DFT (r2SCAN) gives intermetallic Ce$_{2}$GdRu$_{2}$ (C2/c) a cerium 5d occupation number per atom of 2.5, a centroid of the occupied Ce 5d PDOS (E$_{F}$ = 0) of -2.38 eV, a cerium 4f occupation number per atom of 1.1, a centroid of the occupied Ce 4f PDOS (E$_{F}$ = 0) of -1.51 eV, a gadolinium 5d occupation number per atom of 1.9 and a centroid of the occupied Gd 5d PDOS (E$_{F}$ = 0) of -1.80 eV.
DFT (r2SCAN) gives intermetallic NiCu$_{6}$Au (P4/mmm) a nickel 3d occupation number per atom of 9.0, a centroid of the occupied Ni 3d PDOS (E$_{F}$ = 0) of -1.32 eV, a copper 3d occupation number per atom of 9.8, a centroid of the occupied Cu 3d PDOS (E$_{F}$ = 0) of -2.75 eV, a gold 5d occupation number per atom of 9.7 and a centroid of the occupied Au 5d PDOS (E$_{F}$ = 0) of -5.21 eV.